[GFN1-xTB (tight binding)] AlB6P5As2 (space group Cm), neutral Al-on-P antisite (site 2 of 5), 42-atom cell: density of states within about 0.4 eV of the Fermi level = 0.075 states/eV per atom
[DFT (LDA)] ordered CoIn0.2Al0.8(110) slab (space group No. 123), film thickness 8.0 Å: calculated band gap = 0.00 eV